Relaxed structures from a DFT study of these cases:
- the reaction C4H9S* → C4H9* + S* at a full inhibitor layer of butanethiol (bound by BuSH → C4H9S* + H*; 2.5 per nm²) on bare TiC(100)
- the reaction C4H9S* → C4H8 + SH* at a full inhibitor layer of butanethiol (bound by BuSH → C4H9S* + H*; 2.5 per nm²) on bare TiC(100)

They can include metastable forms and reference structures, such as a clean host or a free molecule. Learned potentials proposed many of the starting structures, and made any amorphous part.

A slab (C64H30S3Ti52), relaxed in r2SCAN+rVV10 with the first 52 atoms held:
149
Lattice="11.0156 0 0 0 11.0156 0 0 0 27.5" pbc="T T F"
C 0 0 6
Ti 2.118 0.424 6
C 4.237 0.847 6
Ti 6.355 1.271 6
C 8.473 1.695 6
Ti 10.592 2.118 6
C 1.695 2.542 6
Ti 3.813 2.966 6
C 5.931 3.389 6
Ti 8.05 3.813 6
C 10.168 4.237 6
Ti 1.271 4.66 6
C 3.389 5.084 6
Ti 5.508 5.508 6
C 7.626 5.931 6
Ti 9.745 6.355 6
C 0.847 6.779 6
Ti 2.966 7.203 6
C 5.084 7.626 6
Ti 7.203 8.05 6
C 9.321 8.473 6
Ti 0.424 8.897 6
C 2.542 9.321 6
Ti 4.66 9.745 6
C 6.779 10.168 6
Ti 8.897 10.592 6
Ti 0 0 8.16
C 2.118 0.424 8.16
Ti 4.237 0.847 8.16
C 6.355 1.271 8.16
Ti 8.473 1.695 8.16
C 10.592 2.118 8.16
Ti 1.695 2.542 8.16
C 3.813 2.966 8.16
Ti 5.931 3.389 8.16
C 8.05 3.813 8.16
Ti 10.168 4.237 8.16
C 1.271 4.66 8.16
Ti 3.389 5.084 8.16
C 5.508 5.508 8.16
Ti 7.626 5.931 8.16
C 9.745 6.355 8.16
Ti 0.847 6.779 8.16
C 2.966 7.203 8.16
Ti 5.084 7.626 8.16
C 7.203 8.05 8.16
Ti 9.321 8.473 8.16
C 0.424 8.897 8.16
Ti 2.542 9.321 8.16
C 4.66 9.745 8.16
Ti 6.779 10.168 8.16
C 8.897 10.592 8.16
C -0.001 0.004 10.324
Ti 2.107 0.443 10.268
C 4.241 0.852 10.328
Ti 6.346 1.255 10.284
C 8.468 1.688 10.331
Ti 10.593 2.122 10.266
C 1.691 2.539 10.311
Ti 3.809 2.96 10.274
C 5.932 3.386 10.335
Ti 8.058 3.806 10.289
C 10.166 4.241 10.329
Ti 1.266 4.649 10.284
C 3.399 5.088 10.332
Ti 5.512 5.501 10.273
C 7.637 5.926 10.334
Ti 9.733 6.36 10.281
C 0.845 6.785 10.349
Ti 2.964 7.18 10.281
C 5.083 7.618 10.338
Ti 7.219 8.045 10.283
C 9.331 8.47 10.339
Ti 0.413 8.905 10.284
C 2.54 9.319 10.338
Ti 4.664 9.761 10.289
C 6.776 10.177 10.334
Ti 8.9 10.604 10.278
Ti 5.149 7.635 12.338
Ti 2.527 9.386 12.331
Ti 11.005 0.051 12.371
Ti 4.159 0.904 12.402
Ti 8.522 1.707 12.381
Ti 1.682 2.543 12.374
Ti 5.939 3.384 12.357
Ti 10.183 4.179 12.383
Ti 3.374 5.002 12.392
Ti 7.632 5.879 12.392
Ti 0.855 6.74 12.372
Ti 9.296 8.538 12.405
Ti 6.852 10.135 12.391
C 2.115 0.439 12.508
C 10.592 2.117 12.522
C 3.798 2.968 12.505
C 8.054 3.793 12.498
C 1.277 4.632 12.463
C 7.194 8.069 12.481
C 4.66 9.73 12.5
C 8.914 10.594 12.508
C 6.372 1.287 12.638
C 5.521 5.474 12.576
C 2.978 7.212 12.634
C 0.424 8.914 12.567
C 9.762 6.33 12.656
H 5.768 5.792 13.626
H 0.653 9.152 13.641
H 4.365 9.579 13.567
S 5.831 0.667 14.231
S 2.569 6.582 14.265
S 9.08 6.823 14.252
H 0.167 4.628 14.51
H 5.302 7.891 14.682
H 8.228 2.486 14.975
H 5.798 2.869 15.159
H 2.965 8.77 15.234
H 9.691 4.107 15.324
H 1.626 2.825 15.426
C 10.583 4.733 15.427
C 6.232 1.923 15.498
C 3.291 7.757 15.495
C 10.194 6.186 15.574
H 0.061 6.83 15.579
C 4.798 7.67 15.637
H 7.303 8.869 15.738
C 7.705 2.037 15.831
H 5.088 6.647 15.901
H 8.126 1.037 15.981
H 7.632 4.783 16.031
H 0.145 2.13 16.075
C 0.962 2.821 16.296
H 5.653 1.595 16.369
H 2.798 7.487 16.436
H 5.021 9.669 16.385
H 9.619 6.371 16.488
C 0.438 4.225 16.573
H 1.283 4.911 16.707
C 6.875 8.62 16.713
C 5.353 8.66 16.657
H 6.252 4.274 17.001
C 7.344 4.299 16.97
H 7.227 7.62 16.983
H 1.527 2.426 17.143
C 7.939 2.897 17.076
H 9.016 2.964 17.252
H 7.267 9.325 17.448
H 10.887 4.247 17.512
H 4.926 8.445 17.643
H 7.678 4.931 17.795
H 7.518 2.385 17.949

A slab (C60H22S3Ti52), relaxed in r2SCAN+rVV10 with the first 52 atoms held:
137
Lattice="11.0156 0 0 0 11.0156 0 0 0 27.5" pbc="T T F"
C 0 0 6
Ti 2.118 0.424 6
C 4.237 0.847 6
Ti 6.355 1.271 6
C 8.473 1.695 6
Ti 10.592 2.118 6
C 1.695 2.542 6
Ti 3.813 2.966 6
C 5.931 3.389 6
Ti 8.05 3.813 6
C 10.168 4.237 6
Ti 1.271 4.66 6
C 3.389 5.084 6
Ti 5.508 5.508 6
C 7.626 5.931 6
Ti 9.745 6.355 6
C 0.847 6.779 6
Ti 2.966 7.203 6
C 5.084 7.626 6
Ti 7.203 8.05 6
C 9.321 8.473 6
Ti 0.424 8.897 6
C 2.542 9.321 6
Ti 4.66 9.745 6
C 6.779 10.168 6
Ti 8.897 10.592 6
Ti 0 0 8.16
C 2.118 0.424 8.16
Ti 4.237 0.847 8.16
C 6.355 1.271 8.16
Ti 8.473 1.695 8.16
C 10.592 2.118 8.16
Ti 1.695 2.542 8.16
C 3.813 2.966 8.16
Ti 5.931 3.389 8.16
C 8.05 3.813 8.16
Ti 10.168 4.237 8.16
C 1.271 4.66 8.16
Ti 3.389 5.084 8.16
C 5.508 5.508 8.16
Ti 7.626 5.931 8.16
C 9.745 6.355 8.16
Ti 0.847 6.779 8.16
C 2.966 7.203 8.16
Ti 5.084 7.626 8.16
C 7.203 8.05 8.16
Ti 9.321 8.473 8.16
C 0.424 8.897 8.16
Ti 2.542 9.321 8.16
C 4.66 9.745 8.16
Ti 6.779 10.168 8.16
C 8.897 10.592 8.16
C 0 0.002 10.324
Ti 2.108 0.441 10.273
C 4.239 0.852 10.338
Ti 6.346 1.251 10.289
C 8.469 1.688 10.324
Ti 10.594 2.121 10.266
C 1.691 2.543 10.314
Ti 3.807 2.964 10.278
C 5.929 3.386 10.332
Ti 8.055 3.806 10.284
C 10.165 4.239 10.323
Ti 1.267 4.645 10.278
C 3.394 5.09 10.333
Ti 5.509 5.502 10.277
C 7.636 5.926 10.331
Ti 9.73 6.357 10.282
C 0.847 6.781 10.347
Ti 2.979 7.182 10.279
C 5.086 7.623 10.34
Ti 7.217 8.047 10.282
C 9.33 8.472 10.337
Ti 0.415 8.91 10.283
C 2.542 9.322 10.344
Ti 4.665 9.764 10.291
C 6.774 10.177 10.334
Ti 8.9 10.602 10.276
Ti 0.843 6.729 12.336
Ti 5.148 7.637 12.344
Ti 2.521 9.389 12.342
Ti 11.004 0.054 12.374
Ti 4.164 0.91 12.412
Ti 8.52 1.705 12.364
Ti 1.683 2.545 12.378
Ti 5.932 3.388 12.351
Ti 10.174 4.175 12.375
Ti 3.354 5.024 12.407
Ti 7.631 5.88 12.389
Ti 9.295 8.537 12.399
Ti 6.851 10.136 12.404
C 2.11 0.447 12.512
C 10.588 2.116 12.512
C 3.786 2.973 12.499
C 8.049 3.79 12.496
C 1.265 4.649 12.5
C 7.193 8.07 12.485
C 4.654 9.73 12.536
C 8.913 10.597 12.505
C 6.361 1.291 12.605
C 5.518 5.478 12.551
C 9.753 6.328 12.62
C 2.95 7.221 12.599
C 0.42 8.91 12.566
H 5.803 5.763 13.603
H 4.365 9.606 13.612
H 0.694 9.028 13.65
S 5.966 0.665 14.239
S 9.114 6.793 14.242
S 3.121 6.743 14.309
H 10.856 4.231 14.537
H 5.287 3.359 14.743
H 4.363 7.248 14.697
H 7.66 2.203 14.994
C 6.707 1.872 15.419
H 9.31 4.112 15.407
C 10.316 4.538 15.446
H 0.225 6.499 15.354
C 10.251 6.05 15.486
H 0.718 2.146 15.582
H 7.186 4.661 15.566
C 5.776 3.049 15.678
H 6.911 1.297 16.325
H 4.948 2.716 16.314
C 6.476 4.257 16.297
H 9.845 6.41 16.438
H 10.226 1.963 16.466
C 0.198 2.431 16.501
H 5.727 5.04 16.459
C 0.083 3.945 16.615
H 1.083 4.393 16.637
H 0.743 2.006 17.346
H 8.012 3.243 17.458
C 7.197 3.956 17.605
H 10.61 4.22 17.557
H 7.629 4.862 18.034
H 6.514 3.53 18.344
